DFT results

With scalar-relativistic ωB97M-V, we obtain for an isolated pair of neutral Co and Ru atoms (lowest electronic state found, classical scattering by the repulsive part of the potential, by centre-of-mass energy) (remark: not checked against measurements) a momentum-transfer cross section (at 100 eV) of 3.65 Å², a momentum-transfer cross section (at 300 eV) of 2.38 Å², a momentum-transfer cross section (at 1000 eV) of 1.37 Å² and a momentum-transfer cross section (at 3000 eV) of 0.741 Å².

Calculations on the F–Fe pair (neutral atoms, isolated) (lowest electronic state found, classical scattering by the repulsive part of the potential, by centre-of-mass energy) with scalar-relativistic Hartree-Fock (remark: not checked against measurements) yield a momentum-transfer cross section (at 100 eV) of 2.28 Å², a momentum-transfer cross section (at 300 eV) of 1.25 Å², a momentum-transfer cross section (at 1000 eV) of 0.620 Å² and a momentum-transfer cross section (at 3000 eV) of 0.277 Å².

Calculations on an isolated pair of neutral He and Ge atoms (lowest electronic state found, classical scattering by the repulsive part of the potential, by centre-of-mass energy) with scalar-relativistic Hartree-Fock (remark: not checked against measurements) yield a momentum-transfer cross section (at 100 eV) of 1.36 Å², a momentum-transfer cross section (at 300 eV) of 0.637 Å², a momentum-transfer cross section (at 1000 eV) of 0.240 Å² and a momentum-transfer cross section (at 3000 eV) of 0.0871 Å².

With scalar-relativistic ωB97M-V, we obtain for the O–Te pair (neutral atoms, isolated) (lowest electronic state found, classical scattering by the repulsive part of the potential, by centre-of-mass energy) (remark: not checked against measurements) a momentum-transfer cross section (at 100 eV) of 3.15 Å², a momentum-transfer cross section (at 300 eV) of 1.88 Å², a momentum-transfer cross section (at 1000 eV) of 0.913 Å² and a momentum-transfer cross section (at 3000 eV) of 0.416 Å².

Calculations on an isolated pair of neutral K and Rh atoms (lowest electronic state found, classical scattering by the repulsive part of the potential, by centre-of-mass energy) with scalar-relativistic CCSD(T) (remark: not checked against measurements) yield a momentum-transfer cross section (at 100 eV) of 3.82 Å², a momentum-transfer cross section (at 300 eV) of 2.40 Å², a momentum-transfer cross section (at 1000 eV) of 1.32 Å² and a momentum-transfer cross section (at 3000 eV) of 0.648 Å².

Calculations on the Sr–Zr pair (neutral atoms, isolated) (lowest electronic state found, classical scattering by the repulsive part of the potential, by centre-of-mass energy) with scalar-relativistic PBE0 (remark: not checked against measurements) yield a momentum-transfer cross section (at 100 eV) of 5.01 Å², a momentum-transfer cross section (at 300 eV) of 3.12 Å², a momentum-transfer cross section (at 1000 eV) of 1.64 Å² and a momentum-transfer cross section (at 3000 eV) of 0.848 Å².

Calculations on the As–Lu pair (neutral atoms, isolated) (lowest electronic state found, classical scattering by the repulsive part of the potential, by centre-of-mass energy) with scalar-relativistic ωB97M-V (remark: not checked against measurements) yield a momentum-transfer cross section (at 100 eV) of 4.65 Å², a momentum-transfer cross section (at 300 eV) of 2.97 Å², a momentum-transfer cross section (at 1000 eV) of 1.67 Å² and a momentum-transfer cross section (at 3000 eV) of 0.937 Å².

With scalar-relativistic MP2, we obtain for the Cl–Ar pair (neutral atoms, isolated) (lowest electronic state found, classical scattering by the repulsive part of the potential, by centre-of-mass energy) (remark: not checked against measurements; less sure, as one determinant describes the pair poorly) a momentum-transfer cross section (at 3000 eV) of 0.370 Å².

With scalar-relativistic r²SCAN, we obtain for the Li–As pair (neutral atoms, isolated) (lowest electronic state found, classical scattering by the repulsive part of the potential, by centre-of-mass energy) (remark: not checked against measurements) a momentum-transfer cross section (at 100 eV) of 1.69 Å², a momentum-transfer cross section (at 300 eV) of 0.872 Å², a momentum-transfer cross section (at 1000 eV) of 0.345 Å² and a momentum-transfer cross section (at 3000 eV) of 0.130 Å².

Calculations on the Ti–Os pair (neutral atoms, isolated) (lowest electronic state found, classical scattering by the repulsive part of the potential, by centre-of-mass energy) with scalar-relativistic LDA (remark: not checked against measurements) yield a momentum-transfer cross section (at 100 eV) of 3.82 Å², a momentum-transfer cross section (at 300 eV) of 2.58 Å², a momentum-transfer cross section (at 1000 eV) of 1.50 Å² and a momentum-transfer cross section (at 3000 eV) of 0.813 Å².

Calculations on an isolated pair of neutral Nb and Cd atoms (lowest electronic state found, classical scattering by the repulsive part of the potential, by centre-of-mass energy) with scalar-relativistic CCSD(T) (remark: not checked against measurements; less sure, as one determinant describes the pair poorly) yield a momentum-transfer cross section (at 100 eV) of 5.08 Å², a momentum-transfer cross section (at 300 eV) of 3.19 Å², a momentum-transfer cross section (at 1000 eV) of 1.83 Å² and a momentum-transfer cross section (at 3000 eV) of 0.984 Å².

Calculations on the Ga–Re pair (neutral atoms, isolated) (lowest electronic state found, classical scattering by the repulsive part of the potential, by centre-of-mass energy) with scalar-relativistic MP2 (remark: not checked against measurements; less sure, as one determinant describes the pair poorly) yield a momentum-transfer cross section (at 100 eV) of 4.54 Å².